When Ni4ZnN in C2/c is calculated with DFT-r2SCAN, the resistivity–mean free path product along the worst axis is 20.3 ×10⁻¹⁶ Ω m².
When RbSO2Br in Pmmn is calculated with r²SCAN+rVV10, the number of electrons in occupied 4p states per Rb atom is 6.0, the occupied Rb 4p band centre relative to the VBM is -9.50 eV, the number of electrons in occupied 3p states per S atom is 2.3, the occupied S 3p band centre relative to the VBM is -6.07 eV, the number of electrons in occupied 4p states per Br atom is 5.5 and the occupied Br 4p band centre relative to the VBM is -1.44 eV.
When W4SrO12 in #229 is calculated with r²SCAN+U, the net spin moment is 0.03 μ_B/atom.
When AmKGeS4 in #4 is calculated with r²SCAN+rVV10, the Ge–S nearest-neighbor distance is 2.18 Å, the Am–S nearest-neighbor distance is 2.83 Å and the K–S nearest-neighbor distance is 3.19 Å.
When Pu2SrCs3O9 in #8 is calculated with r²SCAN+U, the net spin moment is 0.07 μ_B/atom.
When AlMgBa in #139 is calculated with DFT-r2SCAN, the resistivity–mean free path product along the worst axis is 144 ×10⁻¹⁶ Ω m².
We ran r²SCAN+U on BiMn2O6P in #62 and found that its electric field gradient V_zz at Bi is -44.4 ×10²¹ V/m², its Bi quadrupolar asymmetry parameter η_Q is 0.30, its Bi quadrupolar coupling constant C_Q (absolute value) is 453 MHz, its highest Bi NQR frequency is 74.9 MHz, its electric field gradient V_zz at P is -0.67 ×10²¹ V/m² and its P quadrupolar asymmetry parameter η_Q is 0.60.
We ran DFT-r2SCAN on KTaP2O6(P2O7) in P212121 and found that its Ta quadrupolar coupling constant C_Q (absolute value) is 305 MHz and its highest Ta NQR frequency is 64.6 MHz.
When Bi2NiSc6 in #189 is calculated with DFT-r2SCAN, the N(E_F) is 0.65 per eV per atom.
We ran DFT-r2SCAN on TiHfGe2Sb2 in #99 and found that its reflectivity (450 nm) is 53 %, its reflectivity (550 nm) is 53 %, its reflectivity (633 nm) is 51 % and its reflectivity (650 nm) is 49 %.
We ran DFT-r2SCAN on MgSbSe2Br in #12 and found that its r²SCAN energy gap without spin-orbit interaction is 1.90 eV.
When WPaK2O6 in #225 is calculated with DFT-r2SCAN, the plasma energy is 1.84 eV, the rms band velocity at the Fermi level is 2.00 ×10⁵ m/s, the ρ_0 × λ is 31.6 ×10⁻¹⁶ Ω m² and the current spin polarisation P is 100 %.
When the 193Ir Mössbauer spectrum of La8Ir5Cu in I-4 is calculated with DFT-r2SCAN, the mean isomer shift δ with respect to metallic iridium is 2.95 mm/s.
We ran r²SCAN+U shifted to the HSE06 gap on Mn2Zn4K2Si4O15 in #44 and found that its refractive index along the a axis at 589 nm is 1.67, its b-axis refractive index at 589 nm is 1.66 and its n_c(589 nm) is 1.67.
When Zn2YLaGe2 in #194 is calculated with DFT-r2SCAN, the shear modulus μ is 57.9 GPa, the tensile modulus is 140 GPa, the Poisson's coefficient ν is 0.21, the density is 6.46 g/cm3, the bulk modulus under hydrostatic loading is 79.1 GPa and the elastic anisotropy (universal index) is 0.27.
We ran DFT-r2SCAN on Ta3SrBa4O12 in #229 and found that its total DOS at the Fermi energy calculated with SOC is 0.25 per eV per atom.